We ran HSE06 on an As dangling bond (backed by one Al, one Ga and one In) near the interface of Al₂O₃ on As-terminated In₀.₅Ga₀.₅As(001) (1.0 Å into the In0.5Ga0.5As from interface 2, the lower As-terminated (001) face of In0.5Ga0.5As against Al2O3, total charge 0, reaction: As-H → bare As + H in a nearby bond) (remark: one path at one site in one model; the bonds that change differ from those named; an end point may not be fully relaxed; the path dips below its end; the products have a lower arrangement; not checked against measurements) and found that its ΔE_rxn is 0.65 eV.
We ran HISS on a Si dangling bond (backed by two O and one Si) near the interface of SiO2 on Si(111) (1.4 Å into the amorphous SiO2 from interface 1, total charge 0, reaction: Si• + NH3 → Si-NH2 + H) (remark: one path at one site in one model; the released atom ends up bonded, not free; an end point may not be fully relaxed; the path dips below its end; not checked against measurements) and found that its ΔE_rxn is -0.91 eV.
When an O vacancy near the interface of SiO₂ on the (0001) and (000-1) faces of 4H-SiC (0.4 Å into the amorphous SiO2 from interface 2, the C face, (000-1), of 4H-SiC against SiO2, total charge +1, reaction: among the atoms of Si-H-C, a step that breaks C-H and forms C-Si and O-H) is calculated with r²SCAN (remark: one path at one site in one model; the products have a lower arrangement; not checked against measurements), the ΔE_rxn is 1.37 eV.
When an N dangling bond (backed by two Si) near the interface of Si3N4 on the polar faces of Al0.25Ga0.75N (1.8 Å into the amorphous Si3N4 from interface 2, the N face, (000-1), of Al0.25Ga0.75N against Si3N4, total charge 0, reaction: among the atoms of N• + H2, a step that breaks N-H and N-H and forms N-Si, N-H and Si-H) is calculated with HISS (remark: one path at one site in one model; the dangling bond's spin starts on another atom; the products have a lower arrangement; not checked against measurements), the ΔE_rxn is 2.17 eV.
We ran r2SCAN+rVV10 on regular bond between two silicon atoms near the Si(001)/Si₄O₅N₂ interface (0.1 Å into the amorphous Si4O5N2 from interface 2, total charge 0, reaction: Si-Si + H2 → Si-H + H-Si) (remark: one path at one site in one model; not checked against measurements) and found that its ΔE_rxn is 1.13 eV.
When Si dangling bond back-bonded to two N and one O near the Si₂N₂O/Si(001) interface (3.4 Å into the amorphous Si2N2O from interface 2, total charge 0, reaction: Si-H → bare Si + H on a nearby anion) is calculated with RPBE (remark: one path at one site in one model; not checked against measurements), the ΔE_rxn is 2.21 eV.
We ran HISS on an N dangling bond (backed by two Si) near the interface of Si₃N₄ on the polar faces of GaN (2.4 Å into the amorphous Si3N4 from interface 2, the N face, (000-1), of GaN against Si3N4, total charge 0, reaction: N-H + H′2 → N-H′ + HH′) (remark: one path at one site in one model; an end point may not be fully relaxed; the path dips below its start; not checked against measurements) and found that its ΔE_rxn is 0.00 eV.
We ran HISS on a regular Si-O bond near the interface of HfO2/SiO2 on Si(001) (1.7 Å into the amorphous SiO2 from interface 1, the upper (001) face of Si against SiO2, total charge 0, reaction: among the atoms of Si-O + H2O, a step that breaks Hf-O and O-H and forms O-H and Si-O) (remark: one path at one site in one model; an end point may not be fully relaxed; not checked against measurements) and found that its ΔE_rxn is 2.53 eV.
We ran r²SCAN on a non-defective In–O linkage near the a-SiO₂/a-InGaZnO₄ heterointerface (model 2) (0.4 Å into the amorphous SiO2 from interface 1, total charge 0, reaction: among the atoms of In-O + H2, a step that breaks H-H and forms In-H and O-H) (remark: one path at one site in one model; not checked against measurements) and found that its ΔE_rxn is 1.35 eV.
When an O vacancy near the interface of orthorhombic HfO₂(100) on amorphous SiO₂ (0.7 Å into the orthorhombic HfO2 from interface 1, total charge 0, reaction: among the atoms of the O vacancy + H2, a step that breaks O-Si and forms Hf-O and Hf-H) is calculated with RPBE (remark: one path at one site in one model; the start was held apart, and is no minimum; not checked against measurements), the ΔE_rxn is -1.05 eV.
When an N DB (backed by 2 Ga + 1 Al) near the Al₂O₃/Al₀.₂₅Ga₀.₇₅N(0001) interface (1.1 Å into the Al0.25Ga0.75N from interface 2, the N face, (000-1), of Al0.25Ga0.75N against Al2O3, total charge +1, reaction: among the atoms of N-H + H on an anion, a step that breaks N-H and O-H and forms N-H and O-H) is calculated with HISS (remark: one path at one site in one model; not checked against measurements), the ΔE_rxn is 0.00 eV.
We ran HISS on a Si3≡C• dangling bond near the Al₂O₃/4H-SiC(0001) interface (0.9 Å into the 4H-SiC from interface 2, the C face, (000-1), of 4H-SiC against Al2O3, total charge +1, reaction: among the atoms of C-H + H in a bond of the channel, a step that breaks C-Si, C-H and Al-H and forms C-H and C-Al) (remark: one path at one site in one model; the reactants have a lower arrangement; the products have a lower arrangement; the same calculation in HSE06 missed its lab check) and found that its ΔE_rxn is 1.14 eV.